Calculated properties

formula & symmetry & case & lab value & functional & remark & formation energy [eV per atom] \\
\hline
ZrS2 & Pca21 & - & ZrS2 (hexagonal, P-3m1): formation enthalpy -577.4 kJ/mol (298 K) & WC & doubtful: it includes the strain energy of another functional's geometry & -1.54 \\
W3ReS4Se4 & P3m1 & - & - & PET-OMAD-S (machine-learned potential) & doubtful: it includes the strain energy of another functional's geometry & -0.61 \\
trigonal Br1 Cl2 Cs3 & P$\bar{3}$m1 & - & - & PBE & - & -1.91 \\
monoclinic Ag2 Hf1 O6 W1 & C2 & - & - & LDA & doubtful: it includes the strain energy of another functional's geometry & -2.07 \\
trigonal Al5 As3 Ga1 P3 & P3m1 & - & - & r2SCAN & - & -0.65 \\
trigonal Ge6 Pb1 Si5 & P3m1 & - & - & PBEsol & - & 0.11 \\
cubic Li1 O6 Os1 Sn2 & Fm$\bar{3}$m & - & - & r2SCAN & - & -1.18 \\
IrMnS4 & P21/c & - & - & WC & doubtful: it includes the strain energy of another functional's geometry & -0.65 \\
monoclinic ordered Mg$_{0.5}$Zn$_{0.5}$O & C2 & - & - & LDA & doubtful: it includes the strain energy of another functional's geometry & -2.20 \\
hexagonal Ba1 Se6 Sr1 Zr2 & P$\bar{6}$m2 & - & - & PBE & - & -1.55 \\
zinc blende BP & F$\bar{4}$3m & - & formation enthalpy -27.6 kcal/mol (cubic, 298 K) & PBE & - & -0.43 \\
hexagonal Al1 C2 Cd1 Zr4 & P$\bar{6}$m2 & - & - & PBE & - & -0.66 \\
rhombohedral In3 O6 Sc1 & R3 & - & - & PBEsol & - & -2.14 \\
cubic Bi2 Hg3 & Pn$\bar{3}$m & - & - & PBEsol & - & 0.23 \\
L12 MnNi3 & Pm-3m & - & - & vdW-DF-cx & doubtful: it includes the strain energy of another functional's geometry & -0.06 \\
TaNbN & P4/nmm & - & - & r2SCAN+rVV10 & doubtful: it includes the strain energy of another functional's geometry & -0.86 \\
RuAl2 & I4/mmm & - & - & r2SCAN & - & -0.76 \\
tetragonal O2 Pb1 Zn1 & P4mm & - & - & r2SCAN+rVV10 & - & -1.21 \\
CsCl-type TmCd & - & - & - & LDA & - & -0.40 \\
NbMnCo & Amm2 & - & - & PBE & - & -0.17 \\
rhombohedral Au4 Li1 & R$\bar{3}$m & - & - & RPBE & - & -0.18 \\
hexagonal ordered MoS$_{0.5}$Se$_{1.5}$ & P$\bar{6}$m2 & - & - & PET-OMAD-S+D3(BJ) (machine-learned potential) & - & -0.79 \\
cubic Al1 Cr4 Cu1 Te8 & F$\bar{4}$3m & - & - & PBE & - & -0.23 \\
monoclinic Al2 As2 Ga1 In1 Sb2 & C2 & - & - & PW91 & doubtful: it includes the strain energy of another functional's geometry & -0.26 \\
tetragonal Ba1 Mo1 Se4 & I4$_1$/a & - & - & LDA & doubtful: it includes the strain energy of another functional's geometry & -0.75 \\
hexagonal WC & - & - & formation enthalpy -39 kJ/mol, or -0.2 eV/atom (298 K) & PBEsol & - & -0.25 \\
Cs2AgAsCl6 & P4/mmm & - & - & PBE & - & -1.33 \\
orthorhombic Co3 Ir3 Mo1 Ta1 & Amm2 & - & - & r2SCAN & doubtful: it includes the strain energy of another functional's geometry & -0.23 \\
trigonal La1 O3 Y1 & P3m1 & - & - & rSCAN & doubtful: it includes the strain energy of another functional's geometry & -3.80 \\
rhombohedral O8 Si3 Ti1 & R$\bar{3}$m & R-3m order with 38% unlike pairs & - & PBE & - & -2.64 \\
orthorhombic ordered Nb$_{0.5}$Ta$_{0.5}$Si & Pmm2 & - & - & PBE & doubtful: it includes the strain energy of another functional's geometry & -0.30 \\
InBSCl4 & F-43m & - & - & PBE & - & -0.33 \\